Computed values

Task: estimate the r²SCAN result for CdMgSe<sub>2</sub> [R3m].
Answer: Fröhlich α for holes 1.3 and Fröhlich α for electrons 0.57

Q: What does r²SCAN give for Zn<sub>4</sub>SeS<sub>3</sub> [P-43m]?
A: The Fröhlich α for holes is 0.99 and the Fröhlich α for electrons is 0.50.

Task: estimate the r²SCAN result for YAB (YAB) [R32].
Answer: Fröhlich α for holes 15 and Fröhlich α for electrons 6.5

Task: estimate the r²SCAN result for Nd<sub>2</sub>LaNa<sub>3</sub>Te<sub>6</sub> [C2/m].
Answer: Fröhlich α for holes 1.7 and Fröhlich α for electrons 1.5